Task: estimate the r2SCAN result for an O atom (bonded to 3 In and 1 Ga; 3.48 Å from the defect) at an O vacancy (charge +2; the missing O was bonded to 2 In and 1 Ga; nearest metals In at 2.6 Å, In at 2.6 Å, Zn at 2.8 Å, In at 2.9 Å and Ga at 3.1 Å) in amorphous InGaZnO$_4$ cooled from the melt at 270 K/ps (remark: not checked against measurements; a learned potential made the glass; without the cell's charged background, about 0.2 eV higher per unit of positive charge; with the core hole its sign may differ).
Answer: initial-state O 1s binding-energy shift (relative to its element's mean in the defect-free film) 0.49 eV and initial-state O 1s binding-energy shift (relative to the same atom without the defect) 0.09 eV